First-principles data

* gaseous RuO3(OSi(OSiH3)3)F: ωB97X-D3(BJ) (remark: a species has a lower, rearranged form) dipole moment 2.43 D
* gaseous MoH(O)(SiH3O)Cl2: ωB97X-D3(BJ) dipole moment 2.31 D
* gaseous Cu2(C11H23N2O)2 (C11H23N2O has SMILES CC(C)N=C([N-]C(C)C)OC(C)(C)C), from the crystal with space group Pbca, 4 formula units per primitive cell: rev-vdW-DF2 dipole moment 0.65 D, harmonic wavenumber of the lowest-frequency vibrational mode 12 cm⁻¹, average Cu–N bond length 1.871 Å, mean bridged Cu-Cu distance 2.423 Å
* free pair of neutral calcium and osmium atoms, lowest state found, a positive value means Os is the positive end of the dipole: scalar-relativistic r2SCAN μ at 1.3 Å separation -0.14 D, μ at 1.4 Å separation -0.89 D, μ at 1.5 Å separation -1.67 D, μ at 1.6 Å separation -2.44 D, μ at 1.8 Å separation -5.82 D, μ at 2 Å separation -6.34 D